[r²SCAN-D4/SMD//B3LYP-D4] aqueous cleavage of the Si-Si bond of SiH(OH)-SiH2 in the ring SiH(OH)(SiH2)4 (a cluster model of amorphous silicon) by water, 3 additional explicit water molecules, pure water, direct pathway without an adduct (remark: this method missed its lab check): complexation free energy at 25 °C (reactant complex minus separated reactants) = 10.0 kJ/mol, Gibbs energy of activation Δ‡G at 25 °C for step 1 (silicon–oxygen bond formation, silicon–silicon bond cleavage and hydrogen transfer) referenced to the separated reactants = 83.2 kJ/mol, ΔG of the intermediate vs. separated reactants (bond broken, new group bound to the center, 25 °C) = 53.9 kJ/mol, Gibbs free energy of TS2 (2 H transfers) relative to the separated reactants at 25 °C = 49.1 kJ/mol, Gibbs free energy change from the separated reactants to the product complex at 25 °C = -84.3 kJ/mol